Calculated properties

DFT (PBEsol) predicts that NaLiCu2Se2 in P4mm (-1.5% uniaxial strain along [001]) (remark: without LO-TO splitting) has a maximum zone-center phonon frequency (no LO-TO splitting) of 217 cm⁻¹.
PET-OMAD-S (machine-learned potential) gives GaBP2 in R3m (remark: without LO-TO splitting) a maximum zone-center phonon frequency (no LO-TO splitting) of 708 cm⁻¹.